According to r2SCAN ΔSCF, an In atom (with a share of the trapped electrons; neighbours O at 2.11, 2.12 and 2.13 Å; nearest metal Ga at 2.62 Å; 5.15 Å from the defect) at an O vacancy holding one H (charge -1; as H on metal; the missing O was bonded to 3 Ga; nearest metals Ga at 1.8 Å, Ga at 1.8 Å, Ga at 2.6 Å, Ga at 3.4 Å and Ga at 3.5 Å) in a-InGaO (In:Ga = 1:5) (remark: not checked against measurements; a learned potential made the glass; metals trap two of the electrons, and in HSE06 such forms are almost never as stable as charge +1; includes a lasting rearrangement of the glass; without the cell's charged background, about 0.2 eV higher per unit of positive charge) has a core-level In 3d binding-energy shift (relative to its element's mean in the defect-free film) of -0.11 eV.
At the r2SCAN+rVV10 level, the band of the symmetric N-C stretch of CH2 bonded to C and N (mixed with the C-C stretch of CH3 bonded to C; rock of CH3 bonded to C; the higher in wavenumber of 2 such; one mode per cell) at the reacting site before the step O-H* + O-SiH2(NEt2)* → (O)2SiH2* + HNEt2 (earlier: SiH2(NEt2)2 binds at O-H and loses NEt2 as HNEt2) on amorphous InGaZnO4 with 6.9 OH per nm² (1.2 nm² cell) (remark: one small patch, and a learned potential made the glass) shows a mean length of the stretching bonds of 1.472 Å, a Cartesian force constant between the bond's two atoms (along the bond) of 17.3 eV/Å² and a share of the named motion in the band of 31 %.
According to DD-PBE0 on HSE06 geometries, the Zn_{Ga}–C_{O} complex in beta-Ga2O3 in C2/m (charge 0, spin 1/2, on the Ga site with 4 O at a mean 1.84 Å and the O site with 3 Ga at a mean 1.87 Å, about C1 symmetry, nucleus: Ga with 3 O at 1.84 to 1.88 Å and 1 C at 1.99 Å, 1.99 Å from the atom with the most spin) has a quadrupole coupling eQVzz/h of ⁶⁹Ga of -33.3 MHz and a net spin on the atom (in its Voronoi cell) of 0.020 electrons.
At the RPBE on r2SCAN geometries level, interstitial Os (Os_{i}) diffusion in Ta2AlC in P63/mmc (remark: not checked against measurements) shows a migration barrier (within the (001) plane) of 0.56 eV, a upper bound on the migration barrier (in all three dimensions) of 6.69 eV and a solution energy at the highest saddle (against bulk Os) of 2.25 eV.
At the ωB97M-V/SMD//B3LYP-D4 level, the Si–N scission reaction between F⁻ and a water-solvated silicon nitride cluster (Si(NH2)2(OH)-NHSiH3) (plus 6 explicit H2O, etchant conc. 1 M, proceeding associatively) (remark: this method missed its lab check; the change with temperature is unreliable; ωB97M-V's Si-N barriers are far below those from measured etch rates) shows a Gibbs energy barrier at 80 °C (largest rise from the reactants or any minimum reached first) of 62.6 kJ/mol and a log10 of the Eyring rate per bond in s⁻¹ (80 °C, 1 mol/L of etchant) of 3.6.
At the r2SCAN level, a Ga atom (with a share of the trapped electrons; neighbours O at 1.94, 2.00, 2.05 and 2.10 Å; nearest metal In at 2.64 Å; 1.66 Å from the defect) at an O vacancy with one H 2.9 Å away (charge -1; as H on metal; the missing O was bonded to 1 In, 1 Ga and 2 Zn; the metals nearest to the vacant site are Ga at 1.7 Å, In at 1.9 Å, Zn at 2.2 Å, Zn at 2.3 Å and In at 3.6 Å) in In-Ga-Zn oxide (amorphous, 3:2:1 metal atomic ratio) (remark: not checked against measurements; a learned potential made the glass; it may ionize in a larger cell; metals trap two of the electrons, and in HSE06 such forms are almost never as stable as charge +1; without the cell's charged background, about 0.2 eV higher per unit of positive charge; with the core hole its sign may differ) shows an initial-state Ga 1s binding-energy shift (relative to its element's mean in the defect-free film) of 0.69 eV and an initial-state Ga 1s binding-energy shift (relative to the same atom without the defect) of 0.22 eV.
According to PBEsol ΔSCF on r2SCAN+rVV10 geometries, a surface Al atom (bonded to 8 Al, and to W of the adsorbate; 0.1 Å below the adsorbate-free surface's top heavy atom) beside the adsorbed product of the step WCl4* → WCl3* + Cl* (earlier: WCl5 dissociates at its bond to Cl) on pristine aluminum (111) substrate (θ = 0.91 nm⁻²) (remark: its lab check passed, but had no case like this; the product may have lower forms) has a core-level Al 2p3/2 binding energy (from the Fermi level, calibrated to one measured line) of 72.33 eV and a core-level Al 2p3/2 binding-energy shift (relative to the substrate's own line) of -0.31 eV.
According to HSE06, Co on Mo's site beside O on S's site in free-standing monolayer 2H-MoS2 (remark: such values missed their lab check) has a transition level above valence band (+1/0) of 0.23 eV, a transition level below conduction band (+1/0) of 2.00 eV, a transition level relative to the vacuum level (+1/0) of -6.15 eV, a transition level above valence band (0/-1) of 1.36 eV, a transition level below conduction band (0/-1) of 0.87 eV and a transition level relative to the vacuum level (0/-1) of -5.02 eV.
At the LDA on PBEsol geometries level, amorphous Ru45Mo30N25 (a-Ru45Mo30N25) (melted and then quenched) (remark: a learned potential made the glass) shows a density of states at the Fermi level of 0.69 states/(eV atom).
At the HSE06 level, the N_{O}–Al_{Y} complex in bixbyite Y2O3 (charge +2, spin 1/2, on the Y site with 6 O at a mean 2.28 Å, about C1 symmetry, nucleus: N with 1 O at 1.39 Å, 1 Al at 1.92 Å and 1 Y at 2.39 Å, part of the defect and with the most spin) shows a net p spin on the atom (in its PAW sphere) of 0.504 electrons.
According to HSE06, a Ga atom (bonded to 5 O at 1.88 to 2.05 Å; 3.1 Å from the defect's centre; 3.5 Å into the amorphous In3GaZn2O8 from the interface) at an O vacancy with added 2 H (charge +4; 2.1 Å into the amorphous In3GaZn2O8 from the interface) in a stack of a-HfO2/a-In3GaZn2O8 stack (remark: one small model of the interface; includes a wider rearrangement of the stack; the passivant doesn't stay bonded at the defect) has an intrinsic-atomic-orbital (IAO) charge of Ga (ground state) of 1.06 e.
According to transition-state theory on rev-vdW-DF2 on r2SCAN+rVV10 geometries, one NH3 molecule in GeSe2 (amorphous) (remark: not checked against measurements; a learned potential made the glass; uncertain by an order of magnitude or more; a real film may be far more permeable; in some cells a lower path may be missing, or the top is approximate, as no saddle converged, or one of the path's saddles is unconfirmed, so the barrier may be too low) has a log10 of the permeability in mol/(m s Pa) (dilute gas, 200 °C, median over 5 cells) of -18.0 and a log10 of the permeability in mol/(m s Pa) (dilute gas, 400 °C, median over 5 cells) of -17.2.
According to r2SCAN ΔSCF, Sc on Si's site in 4H-SiC in P63mc (4H polytype, charge -1, on the Si site with 4 C at 1.88 to 1.89 Å, atom: Si with 4 C at 1.82 to 1.90 Å, 3.1 Å from the defect) (remark: such values missed their lab check; the frozen core may make Si's shifts 10 to 20% too large) has a core-level Si 2p binding-energy shift (relative to the same site in the perfect crystal) of -0.51 eV, a core-level Si 2p binding-energy shift (relative to the mean over Si's sites in the perfect crystal) of -0.52 eV, an initial-state part of the Si 2p shift (relative to the same site in the perfect crystal) of -0.50 eV and a final-state (screening) part of the Si 2p shift (relative to the same site in the perfect crystal) of -0.01 eV.
According to LDA, perovskite BaTiO3 with 1 Bi for Ba and 1 K for Ba in 8 formula units (lowest arrangement found, stress-free, space group P4mm, pseudocubic axes a ≤ b ≤ c, single domain at 0 K and fixed strain) (remark: the same calculation in r2SCAN+rVV10 missed its lab check; a very soft mode makes the permittivity uncertain along one axis; functionals give different space groups; the cell is polar, so this may be a frozen ferroelectric's response) has a lowest principal static permittivity of 27.0, a middle principal static permittivity of 416 and a highest principal static permittivity of 416.
At the ωB97X-D3(BJ) level, the product complex of the gas-phase protolysis Rh(hfac)(CO)2 + HI → RhI(CO)2 + Hhfac (singlet; Hhfac: hexafluoroacetylacetone (enol), hfac: hexafluoroacetylacetonate) shows an entropy at 298 K and 1 bar relative to the separated reactants of -126.8 J/(mol K) and a total Hirshfeld charge on the first reactant's atoms of 0.13 e.
At the r2SCAN level, Ir_{Ti} in tetragonal BaTiO3 in P4mm (remark: the perfect host is probably unstable at 0 K) shows a distance from the Ir atom to its nearest neighbour, O (charge 0) of 2.00 Å, a displacement of the Ir atom from the lattice site (charge 0) of 0.12 Å, a distance from the Ir atom to its nearest neighbour, O (charge -1) of 2.06 Å and a displacement of the Ir atom from the lattice site (charge -1) of 0.13 Å.